{"formula": "La4IrPtI2", "sg": "P2/m", "xc": "r2SCAN+rVV10", "minimum La–Ir interatomic distance [Å]": 2.83, "minimum La–Pt interatomic distance [Å]": 2.91, "minimum La–I interatomic distance [Å]": 3.51}